Calculated properties

derived from AMSET without the carriers' screening of phonons (r2SCAN's bands fitted to HSE06's, with spin-orbit coupling), and from the phonons' Boltzmann equation (r2SCAN+rVV10) gives MgAl2Te4 (I-4) a maximum figure of merit zT under electron doping at 300 K based on the computed lattice thermal conductivity of 0.071.

derived from AMSET without the carriers' screening of phonons (r2SCAN's bands fitted to HSE06's, with spin-orbit coupling), and from the phonons' Boltzmann equation (r2SCAN) predicts that Zn2GeS4 (I-42m) has a maximum figure of merit zT under electron doping at 300 K based on the computed lattice thermal conductivity of 0.0053.

derived from AMSET without the carriers' screening of phonons (r2SCAN's bands fitted to HSE06's, with spin-orbit coupling), and from the phonons' Boltzmann equation (r2SCAN+rVV10) gives Ag2ZnSiTe4 (I-4) a maximum figure of merit zT under electron doping at 300 K based on the computed lattice thermal conductivity of 0.267.

derived from AMSET without the carriers' screening of phonons (r2SCAN's bands fitted to HSE06's, with spin-orbit coupling), and from the phonons' Boltzmann equation (r2SCAN+rVV10) predicts that ordered Hg0.2Cd0.8Se (R3m) has a maximum figure of merit zT under electron doping at 300 K based on the computed lattice thermal conductivity of 0.0581.

derived from AMSET without the carriers' screening of phonons (r2SCAN's bands fitted to HSE06's, with spin-orbit coupling), and from the phonons' Boltzmann equation (r2SCAN+rVV10) gives ordered CdSe0.5S0.5 (I-42d) (temperature: 300) a maximum figure of merit zT under electron doping at 300 K based on the computed lattice thermal conductivity of 0.012.

derived from AMSET without the carriers' screening of phonons (r2SCAN's bands fitted to HSE06's, with spin-orbit coupling), and from the phonons' Boltzmann equation (r2SCAN) predicts that diaspore-type scandium oxyhydroxide has a maximum figure of merit zT under electron doping at 300 K based on the computed lattice thermal conductivity of 0.018.